- lanthanum nickel antimonide La2NiSb (No. 62): DFT-PBEsol (remark: without LO-TO splitting) ω_max(Γ) 182 cm^-1
- TiSbTe (Immm): DFT-PBEsol (remark: without LO-TO splitting) ω_max(Γ) 280 cm^-1
- Sr2SbBr (No. 166): PET-MAD-S 1.6 (machine-learned potential) (remark: without LO-TO splitting) ω_max(Γ) 141 cm^-1
- Au3Ag7 intermetallic (No. 12): DFT-PBEsol (remark: without LO-TO splitting) ω_max(Γ) 171 cm^-1
- Y5Bi4Se (I4/m): DFT-PBEsol (remark: without LO-TO splitting) ω_max(Γ) 166 cm^-1
- calcium rhodium gallium germanide CaRh2GaGe (No. 107): MACE-MPA-0 (machine-learned potential) (remark: without LO-TO splitting) ω_max(Γ) 223 cm^-1
- Mg4ScZn5 (P4/mmm): DFT-PBEsol (remark: without LO-TO splitting) ω_max(Γ) 244 cm^-1
- GaAlNAs (No. 17): PET-OMAD-S (machine-learned potential) (remark: without LO-TO splitting) ω_max(Γ) 531 cm^-1
- scandium rhodium copper silicide ScRhCuSi2 (No. 119): DFT-PBEsol (remark: without LO-TO splitting) ω_max(Γ) 497 cm^-1
- ScCrO4 (I41/amd): DFT-PBEsol (remark: without LO-TO splitting) ω_max(Γ) 898 cm^-1
- SrAu2Zn2 intermetallic (No. 129): PET-OMat-S (machine-learned potential) (remark: without LO-TO splitting) ω_max(Γ) 167 cm^-1
- Tl2S2Te (No. 36): DFT-PBEsol (remark: without LO-TO splitting) ω_max(Γ) 286 cm^-1
- Ti2WCu4Al (P21/m): PET-OMat-S (machine-learned potential) (remark: without LO-TO splitting) ω_max(Γ) 316 cm^-1
- TaCo2B4 (Immm): PET-OMat-S (machine-learned potential) (remark: without LO-TO splitting) ω_max(Γ) 796 cm^-1
- tungsten molybdenum silicide WMo2Si6 (No. 69): SevenNet-0 (machine-learned potential) (remark: without LO-TO splitting) ω_max(Γ) 356 cm^-1
- titanium selenide Ti3Se (No. 82): SevenNet-l3i5 (machine-learned potential) (remark: without LO-TO splitting) ω_max(Γ) 261 cm^-1
- Y3CuGa2Al3 intermetallic (No. 189): MACE-MPA-0 (machine-learned potential) (remark: without LO-TO splitting) ω_max(Γ) 254 cm^-1
- vanadium tantalum niobium carbide VTa2NbC4 (No. 166): PET-MAD-S 1.6 (machine-learned potential) (remark: without LO-TO splitting) ω_max(Γ) 659 cm^-1
- ScSbSe3 (No. 11): rVV10 (remark: without LO-TO splitting) ω_max(Γ) 246 cm^-1
- strontium calcium oxide SrCa4O5 (No. 12): DFT-PBEsol (remark: without LO-TO splitting) ω_max(Γ) 466 cm^-1
- Sr4Mg3Zn2 intermetallic (No. 12): DFT-PBEsol (remark: without LO-TO splitting) ω_max(Γ) 219 cm^-1
- CoCuSn4 (R-3m): SevenNet-l3i5 (machine-learned potential) (remark: without LO-TO splitting) ω_max(Γ) 138 cm^-1
- lead cadmium sulfide Pb2CdS3 (No. 63): DFT-PBEsol (remark: without LO-TO splitting) ω_max(Γ) 259 cm^-1
- Pr2Pt2In intermetallic (No. 127): PET-OMat-S (machine-learned potential) (remark: without LO-TO splitting) ω_max(Γ) 150 cm^-1